Simulation summary

Calculations on CdSc$_2$SeS$_3$ (space group R$\bar{3}$m, rhombohedral) with DD-r2SCANH with spin-orbit coupling yield a DD-r²SCANH E$_g$(min. direct) − E$_g$(fundamental) of 0.00 eV.